Computed values

molybdenum at the coincidence-lattice interface between the (0001) face of Ru and the (001) face of TiN, 1 solute per 1.01 nm², 16:11 surface unit cell match, twist angle 4.3°, TiN strain 3.1% and -0.2% | DFT-r2SCAN (remark: this method missed its lab check; an idealized interface, with no sites tried inside the TiN) | Δ(2γ_int) per solute atom in the Rice-Wang model, solute on the Ru fracture surface (negative = embrittling): -0.10 eV | areal change in interface separation energy caused by the solute, solute left on the Ru surface: -0.02 J/m²
Ga3AlP4 [P-43m], La on Al's site, an ordered alloy | DD-RSH-CAM | shortest La–P bond length, q = +1: 2.71 angstrom | displacement of La from the lattice site in charge state +1: 0.64 angstrom | shortest La–P bond length, q = 0: 2.75 angstrom | displacement of La from the lattice site in charge state 0: 0.10 angstrom
a-HfO2 (6.7 OH/nm²), Se atom (bonded to 2 H, and to Hf of the surface) of intact adsorbed H2Se, surface coverage 0.84 nm⁻² | r2SCAN+rVV10 (remark: one small patch, and a learned potential made the glass) | shortest Se–H bond length: 1.47 angstrom | distance from Se to its farthest bonded H neighbor: 1.48 angstrom | interatomic distance of the Se-Hf bond (adsorbate to substrate): 3.19 angstrom | perpendicular height above the outermost heavy atom of the adsorbate-free substrate: -0.9 angstrom
bare tetragonal SrTiO3(001), TiO2-ended, ordered monolayer of the phosphonic acid C6H7O3P (R-PO(OH)2 → RPO3H* + H*, R = phenyl, H* on a surface anion) | optB88-vdW on rev-vdW-DF2 geometries (remark: this kind of calculation missed its lab check; at one density or more, not every molecule is bonded to the surface; at one density or more, protons moved, so the layer isn't quite the equation's product) | SAM packing density with the lowest energy per adsorbate (2.2 vs 3.3 vs 4.95): 3.30 molecules/nm²
Ge(100)-p(2×2) (clean, buckled dimers), N atom (in C6H18HfN3; bonded to 2 C and Hf, and to Ge of the surface) of the adsorbed product of the step Hf(NMe2)3* → Hf(NMe2)2* + NMe2* (earlier: Hf(NMe2)4 dissociates at its bond to NMe2), surface coverage 0.78 nm⁻² | PBEsol ΔSCF on r2SCAN+rVV10 geometries (remark: not checked against measurements; the product may have lower forms) | N 1s CLS vs. the N site with one Hf and 2 C as bonded neighbours in gas-phase TDMAHf: 1.17 eV
amorphous In-Ga-Zn oxide (In:Ga:Zn = 1:1:2), O atom (of a hydroxyl; neighbours Zn at 1.97 Å (which has 4 O), Zn at 2.00 Å (4 O), Zn at 2.38 Å (4 O); H at 0.982 Å; 0.98 Å from the defect) at interstitial H (charge +1; as a hydroxyl; nearest metals Zn at 2.3 Å, Zn at 2.4 Å, Ga at 2.8 Å, Zn at 3.1 Å and Ga at 3.2 Å) | DFT-r2SCAN (remark: not checked against measurements; a learned potential made the glass; without the cell's charged background, about 0.2 eV higher per unit of positive charge; with the core hole its sign may differ) | initial-state contribution to the O 1s binding energy shift from the average over O atoms in the defect-free film: 0.46 eV | initial-state chemical shift of the O 1s XPS binding energy from the same atom's defect-free value: 0.58 eV
3C-SiC [F-43m], Ga on Si's site, 3C polytype, charge 0, spin 1/2, about C3v symmetry, nucleus: Ga with 4 C at 1.98 to 2.11 Å, part of the defect, 2.11 Å from the atom with the most spin | DFT-HSE06 (remark: the isotropic part lacks core polarization) | ⁶⁹Ga isotropic hyperfine coupling: -153 MHz | anisotropic part (A∥ − a_iso)/2 of the ⁶⁹Ga hyperfine interaction: 30.0 MHz
free-standing slab model of the anatase (I41/amd) TiO2 (100) surface containing 8 cation layers, (2×1) surface cell of 72 Å², 4 NH3 adsorbed per side | r2SCAN+rVV10 (remark: not checked against measurements; sensitive to the arrangement of H; the k-mesh can miss a band edge) | bulk-referenced electron affinity (average of the two surfaces): 2.33 eV
amorphous indium-gallium oxide (1:2 In:Ga), Ga atom (bonded to 4 O; 3.93 Å from the defect) at an O vacancy holding one H (charge -1; as H on metal; the missing O was bonded to 1 In and 2 Ga; nearest metals Ga at 1.5 Å, In at 1.6 Å, Ga at 2.3 Å, Ga at 3.3 Å and In at 3.4 Å) | LAK on r2SCAN geometries (remark: such values missed their lab check; a learned potential made the glass; metals trap two of the electrons, and in HSE06 such forms are almost never as stable as charge +1) | ⁷¹Ga quadrupolar coupling constant C_Q: -14.2 MHz
initially bare cubic TaN(100), then modified (added F: 7.8 per nm²), recoil ejection of F from the surface, outermost F atom with 1 F-Ta bond to the surface, recoil along the outward surface normal, 0.77 nm² cell, 0 K | RPBE on r2SCAN geometries (remark: not checked against measurements) | unrelaxed removal energy of neutral F (all atoms fixed): 5.53 eV
wurtzite GaN, Mg–vacancy complex (Mg_Ga–V_Ga), spin magnetic moments of 3 and 2 μB in charge states -1 and -2, respectively | HISS (remark: the spin is unsure; the pair isn't bound at some charges; such values missed their lab check) | Eem for electron capture at q = -1 (vertical, if radiative): 1.23 eV | vertical electron photoionization energy of the defect in charge state -2: 2.64 eV | Eem for hole capture at q = -2 (vertical, if radiative): 1.42 eV | vertical valence-band-to-defect transition energy, initial charge -1: 2.82 eV
gas-phase dissociation GeMe3(SMe)⁺ → GeMe3 + SMe⁺ (rearranged) | ωB97M-V//ωB97X-D3(BJ) (remark: not checked against measurements) | dissociation energy D_0: 3.06 eV